Fe<sub>2</sub>Ge (I4/mmm, no. 139), (100) slab, slab thickness = 7.6 Å | HSE06 | calculated band gap 0.0 eV